BLYP+D3(BJ) gives In2CdTeSSe2 (P1) an electron effective mass m* of 0.10 m_0.

DFT-PBEsol gives Mn2FeIn (F-43m) (remark: not the ground state) an average DOS within approximately ±0.2 eV of the Fermi level of 0.959 states/eV per atom, a Fermi velocity averaged over the Fermi surface of 1.578 10⁵ m/s, a DOS spin polarization near EF of 31.44 %, a Hill-averaged shear modulus GH of 20.89 GPa, a modulus of elasticity (Hill average) of 60.04 GPa and a single-crystal elastic constant C11 of 160.6 GPa.